Within rev-vdW-DF2, Ru(CO)₅ adsorbed on the CH₃-precovered Al-terminated RuAl(100) surface (6.2 CH₃/nm²) (lateral cell area: 1.61 nm²) is found to have a closest Ru(ads)–Al(surf) contact of 2.73 Å, a closest C(ads)–Ru(surf) contact of 2.08 Å, a closest C(ads)–Al(surf) contact of 2.18 Å, a closest O(ads)–Al(surf) contact of 1.82 Å, a maximum Ru–C bond distance in the adsorbate of 2.12 Å and a maximum C–O bond distance in the adsorbate of 1.44 Å.